Computed values

MgB2Cl8 (space group #164) by r2SCAN+D3(BJ) -> CBM effective mass 0.68 mₑ
SnGeSeTe (space group Pmn21) by rev-vdW-DF2 (remark: doubtful: the gap is so narrow that the bands may be inverted) -> CBM effective mass 0.23 mₑ
ordered NaBr0.75Cl0.25 (space group #221), at 1 GPa by BLYP -> CBM effective mass 0.35 mₑ
NaAgH2S2 (space group Pccm) by DFT-PBE -> CBM effective mass 0.32 mₑ
Sr2ZrHfO6 (space group P4/mcc) by PW91 -> CBM effective mass 0.68 mₑ
ordered Sn0.2Si0.8C (space group #160) by PW91 -> CBM effective mass 0.39 mₑ
rock salt KBr, at 2 GPa by PBE+D3 -> CBM effective mass 0.37 mₑ; vs experimental value: KBr (rock salt, Fm-3m) at ambient pressure: electron mass 0.71 m_e (polaron mass)
PbTiO3 (space group #38), fixed BaTiO3 cell by RPBE (remark: doubtful) -> CBM effective mass 1.22 mₑ
Zn7Se2Te5 (space group R3m), -0.8% biaxial strain in the (0001) plane by DFT-PBE -> CBM effective mass 0.08 mₑ
PI3 (space group #148), at 8 GPa by rev-vdW-DF2 -> CBM effective mass 0.25 mₑ
wurtzite ZnSe (space group #186), biaxially strained by +0.75% in the (0001) plane by DFT-PBE -> CBM effective mass 0.09 mₑ; vs experimental value: unstrained ZnSe (F-43m): electron mass 0.14 m_e (298 K)
K2SrSnCl6 (space group P4/mmm) by DFT (LDA) -> CBM effective mass 0.28 mₑ
ZnInGaTe4 (space group C2), +3% biaxial strain in the (001) plane by LAK -> CBM effective mass 0.15 mₑ
Pb3HfZr2S9 (space group #65), fixed Pb3HfTi2S9 cell by DFT-PBEsol (remark: doubtful) -> CBM effective mass 0.23 mₑ
GeBi4Te7 (space group #164) by DFT (LDA) -> CBM effective mass 0.11 mₑ; vs experimental value: electron mass 0.27 m_e (conductivity mass, strongly degenerate n-type, reflectivity)
Cs2PbF6 (space group #225) by PBE+D3 -> CBM effective mass 1.36 mₑ